bare monoclinic HfO2(001), surface Hf atom (bonded to 6 O; 0.9 Å below the adsorbate-free surface's top heavy atom) beside reacted H2S (split into SH (on Hf) and H (on O)), coverage 0.95 per nm² by HSE06 ΔSCF on r²SCAN+rVV10 geometries (remark: its lab check passed, but had no case like this; the surface is metastable, as it has a lower form; its calibration, in a metal, may not carry over; other products may be lower; less sure for a transition metal in a compound) → core-level Hf 4f7/2 binding energy (from the vacuum level of the adsorbate-free surface, calibrated to one measured line) 22.16 eV